First-principles data

Formula	Symmetry	Case	Theory	Result
Ga$_2$In$_2$BAs$_5$	R3m	(11$\bar{2}$0) surface, 6.0 Å thick	r²SCAN	surface energy 0.44 J/m²
MgCd2ZnSe4	P3m1	(11-20) surface, 8.4 Å film	SevenNet-l3i5 (machine-learned potential)	surface energy 0.28 J/m²
Mg4Hg6Te3S5Se2	C2	-	HSE06	energy of mixing from Mg2Hg3S4Se and Mg2Hg3Te4Se in the I-4m2 structure 27.85 meV/atom
InMg$_2$SrGe	I4mm	(100) surface, 6.8 Å thick	HSE06	density of states within about 0.2 eV of the Fermi level 0.358 states/eV per atom
Al$_4$TaHf	F$\bar{4}$3m	-	r²SCAN	lattice constant a 7.305 Å
MgGeO$_3$ ilmenite	-	erbium on the magnesium site ($\mathrm{Er_{Mg}}$), 1 out of 8	r²SCAN	substitution energy 0.36 eV
WNb$_6$C$_2$N$_5$	P1	neutral niobium vacancy ($\mathrm{V_{Nb}}$) (site 5 of 6), simulation box of 28 atoms	r²SCAN	density of states within about 0.4 eV of the Fermi level 0.301 states/eV per atom
Ge$_3$Te$_4$	C2/m	-	PBEsol	volume 27.0 Å³ per atom